(1 0 0) orthorhombic Ag₂GeS₂Te surface (space group Imm2), thickness t = 6.2 Å / DFT-r2SCAN / electron affinity χ: 4.48 eV
(0 1 0) monoclinic ScBiSe₃ surface (space group P2₁/m), thickness t = 5.9 Å / HSEsol / electron affinity χ: 4.13 eV